We ran HSE06 on V<sub>4</sub>MoSi<sub>3</sub>C<sub>8</sub> in P3m1 and found that its calculated band gap is 0.00 eV.

When Hf<sub>3</sub>Co<sub>2</sub>Li<sub>3</sub> in P-62m (at the lattice parameters of Hf<sub>3</sub>Co<sub>2</sub>Cu<sub>3</sub>) is calculated with PBEsol, the calculated band gap is 0.00 eV.

We ran r2SCAN+D3(BJ) on C<sub>14</sub>H<sub>24</sub>Ge<sub>2</sub> in C2/m (4 GPa) and found that its calculated band gap is 4.46 eV.

When Ag2Rb5KBr4 in C2/m (under uniaxial strain of -1.5% in the [100] direction) is calculated with RS-DDH, the calculated band gap is 3.28 eV.

When KMg<sub>4</sub>PAs<sub>2</sub> in P4/mmm is calculated with HSE06, the calculated band gap is 1.81 eV.

When La<sub>2</sub>PtP<sub>2</sub> in P6<sub>3</sub>/mmc is calculated with PBEsol, the calculated band gap is 0.00 eV.

When Ca<sub>2</sub>Zn<sub>7</sub>Al in P-4m2 (at the lattice parameters of Sr<sub>2</sub>Zn<sub>7</sub>Al) is calculated with HSE06, the calculated band gap is 0.00 eV.

When CsGaTe<sub>2</sub> in Ama2 (under +1.5% shear between [100] and [001]) is calculated with MN12-SX, the calculated band gap is 1.96 eV.

When VHf2SeS5 in Cm (at 1 GPa) is calculated with HSE06 (remark: doubtful), the calculated band gap is 0.52 eV.

We ran LDA on C<sub>2</sub>H<sub>2</sub>Cl<sub>4</sub> in P2<sub>1</sub>/c (0.5 GPa) and found that its calculated band gap is 4.85 eV.

When Pt5InGe in P4/mmm (-1.5% biaxial strain in the (001) plane) is calculated with HSE06, the calculated band gap is 0.00 eV.

When AlInTe3 in R3m is calculated with ωB97X, the calculated band gap is 5.37 eV.